With rev-vdW-DF2, we obtain for the surface step CH$_{2}$CH(CH)O* + O* → CHCH(CH)O* + OH* on the (100) face of rhodium (remark: this method missed its lab check) an activation barrier from the separately adsorbed reactants of 1.15 eV. With r2SCAN+rVV10//rev-vdW-DF2, we obtain for c-[CH(O)CHCHCHCH]* + O* → c-[CCHCH(O)CHCH]* + OH* on Ir(100) (remark: the same calculation in rev-vdW-DF2 missed its lab check; the barrier may be too low, as DFT didn't follow the whole path) an activation barrier from the separately adsorbed reactants of 1.33 eV.